DFT results

Sn4Ni3Pd (#6), +3% equibiaxial strain in (100), other strain components zero
functional: DFT-PBEsol
density of states within about 0.2 eV of the Fermi level: 0.334 states/eV per atom
mean in-plane stress, positive in tension: 5.750 GPa

PtPdGeSi (#6), (001)-plane biaxial strain: -2%
functional: DFT-PBEsol
density of states within about 0.2 eV of the Fermi level: 0.257 states/eV per atom
energy relative to the unstrained cell: 9.746 meV/atom
mean in-plane stress, positive in tension: -5.003 GPa

VTaCSi (#160), (0001)-plane biaxial strain: +2.25%
functional: DFT-PBEsol
density of states within about 0.2 eV of the Fermi level: 0.843 states/eV per atom
mean Fermi velocity: 3.604 10⁵ m/s

1T-cobalt ditelluride
functional: DFT (LDA)
density of states within about 0.2 eV of the Fermi level: 0.514 states/eV per atom
mean Fermi velocity: 5.598 10⁵ m/s

HfWN2 (P-6m2)
functional: DFT-PBEsol
density of states within about 0.2 eV of the Fermi level: 0.358 states/eV per atom

copper
functional: DFT-PBE
density of states within about 0.2 eV of the Fermi level: 0.297 states/eV per atom
mean Fermi velocity: 10.91 10⁵ m/s

TeSe (#123), uniaxially strained by -2.25% along [110], zero transverse strain
functional: DFT-PBEsol
density of states within about 0.2 eV of the Fermi level: 0.518 states/eV per atom
mean Fermi velocity: 14.44 10⁵ m/s

TaNbRu2 (P4/mmm)
functional: DFT-PBEsol
density of states within about 0.2 eV of the Fermi level: 1.085 states/eV per atom
mean Fermi velocity: 4.588 10⁵ m/s
shear modulus (Hill average): 67.44 GPa
Young's modulus (Hill average): 186.6 GPa
elastic constant C11: 356.6 GPa
elastic constant C12: 232.7 GPa

Mg2AuNi (#123), +1% equibiaxial strain in (110), other strain components zero
functional: revPBE
density of states within about 0.2 eV of the Fermi level: 0.461 states/eV per atom
mean Fermi velocity: 6.572 10⁵ m/s

SnCa4As (#107)
functional: DFT-r2SCAN
density of states within about 0.2 eV of the Fermi level: 0.895 states/eV per atom

SnInAg2 (#156), +2% equibiaxial strain in (0001), other strain components zero
functional: DFT-PBEsol
remark: doubtful
density of states within about 0.2 eV of the Fermi level: 0.338 states/eV per atom

NbZrN2 (#123)
functional: DFT-PBE
density of states within about 0.2 eV of the Fermi level: 0.446 states/eV per atom
mean Fermi velocity: 8.182 10⁵ m/s